Calculated properties

Sr3Pd2Al4 (C2/m) by DFT (r2SCAN) -> mean atoms-in-molecules (AIM) basin volume for Sr 21.2 Å^3, mean atoms-in-molecules (AIM) basin volume for Pd 37.2 Å^3, mean atoms-in-molecules (AIM) basin volume for Al 23.0 Å^3
cesium zinc phosphate (Pna2_1) by DFT (r2SCAN) -> average Bader charge of Cs 0.90 e, average Bader charge of Zn 1.40 e, average Bader charge of P 3.88 e, average Bader charge of O -1.55 e
Ca2MnRhO6 (C2/m) by r2SCAN+U -> net spin moment 0.40 Bohr magnetons per atom
Nb3S5 (P1) by DFT (r2SCAN) -> elastic modulus c44 61.5 GPa, elastic modulus c55 68.9 GPa, elastic modulus c66 56.2 GPa, elastic modulus c14 8.1 GPa, elastic modulus c15 -0.5 GPa, elastic modulus c16 2.6 GPa